Simulation summary

compound; symmetry; case; theory; result; experiment
TiFe5; F-43m; -; PBEsol; lowest Γ-point phonon frequency excluding acoustic modes (imaginary reported as negative) 165.2 cm⁻¹; -
Y4BiS3; I4/mmm; -; PET-OMat-S (machine-learned potential); lowest Γ-point phonon frequency excluding acoustic modes (imaginary reported as negative) 49.27 cm⁻¹; -
TaNbCo3Al3; P4mm; -; MACE-MPA-0 (machine-learned potential); lowest Γ-point phonon frequency excluding acoustic modes (imaginary reported as negative) 109.8 cm⁻¹; -
KVN2; Fd-3m; -; PET-OMat-S+D3(BJ) (machine-learned potential); lowest Γ-point phonon frequency excluding acoustic modes (imaginary reported as negative) -153.1 cm⁻¹; -
CmPt2; Fd-3m; P = 6 GPa; PBEsol; lowest Γ-point phonon frequency excluding acoustic modes (imaginary reported as negative) 47.67 cm⁻¹; -
Pt5SnSb; P4/mmm; -; SevenNet-l3i5 (machine-learned potential); lowest Γ-point phonon frequency excluding acoustic modes (imaginary reported as negative) 53.61 cm⁻¹; -
Y3Ni2Au3; P-62m; -; MACE-MPA-0 (machine-learned potential); lowest Γ-point phonon frequency excluding acoustic modes (imaginary reported as negative) 69.66 cm⁻¹; -
NaBe4As3; P4/mmm; -; AM05; lowest Γ-point phonon frequency excluding acoustic modes (imaginary reported as negative) 56.67 cm⁻¹; -
Cs2UO2Cl4; C2/m; -; PBEsol; "lowest Γ-point phonon frequency excluding acoustic modes (imaginary reported as negative) 31.71 cm⁻¹; relative permittivity εr (electronic contribution, averaged over directions) 2.990; static refractive index n(0) averaged over directions 1.729"; refractive index 1.695 (at 589 nm, greatest principal value)
Ta3ZnN; Cmcm; -; PBEsol; lowest Γ-point phonon frequency excluding acoustic modes (imaginary reported as negative) 85.82 cm⁻¹; -
Cs2HgSnS4; C2; -; MACE-MPA-0 (machine-learned potential); lowest Γ-point phonon frequency excluding acoustic modes (imaginary reported as negative) 34.33 cm⁻¹; -
Pb2ZrTiN4; P4mm; -; PET-MAD-S 1.6 (machine-learned potential); lowest Γ-point phonon frequency excluding acoustic modes (imaginary reported as negative) -127.0 cm⁻¹; -